Simulation summary

- reaction Cu(hfac)2* → Cu(hfac)* + hfac* on Al-terminated θ-CuAl2(001), hfac: hexafluoroacetylacetonate: rev-vdW-DF2 (remark: it probably has a faster way to split) Cu-O bond length in the transition state (breaking bond) 2.83 Å, imaginary frequency of the transition state (magnitude, rigid slab) 41 1/cm, Bader charge on the adsorbate in the transition state (net) -5.44 e, zero-point energy correction to the forward activation energy 0.00 eV
- dissociation of adsorbed Cu(CH3C(O)CHC(CH2)O) into Cu* and CH3C(O)CHC(CH2)O* on Cu(111): rev-vdW-DF2 Cu-O bond length in the transition state (breaking bond) 2.58 Å, imaginary frequency of the transition state (magnitude, rigid slab) 46 1/cm, Bader charge on the adsorbate in the transition state (net) -0.83 e, zero-point energy correction to the forward activation energy -0.03 eV